Computed values

At the DFT (PBEsol) level, a (100) slab of WCo₃ (space group Pmmn, no. 59) (4.0 Å thick) shows a net magnetization of 0.63 Bohr magnetons per atom.

According to vdW-DF2, indium at the aluminum position (In_{Al}) in PtNi₃Al₄ (space group I4/mmm, no. 139) (1/16 substitution) (remark: doubtful: it includes the strain energy of another functional's geometry) has a ΔE_sub of 2.00 eV.

At the TM level, neutral antisite niobium on the strontium sublattice (Nb_{Sr}) in Sr₂TaNbO₆ (space group P4/mmm, no. 123) (vs. pure elements, 40 atoms/cell) (remark: doubtful: it includes the strain energy of another functional's geometry) shows an E_form of 5.14 eV.

At the MACE-MPA-0 (machine-learned potential) level, a neutral titanium vacancy (Vac_{Ti}) (next to 1 C and 5 N) in Ti₅VC₃N₃ (space group Pm, no. 6) (vs. pure elements, 24 atoms/cell) shows an E_form of 5.19 eV.